Computed values

SrTi₂Cr₂O₉ (Pmmn) / r²SCAN / largest atomic spin magnetic moment: 2.060 μ_B
NiClI, sheet / r²SCAN / largest atomic spin magnetic moment: 1.441 μ_B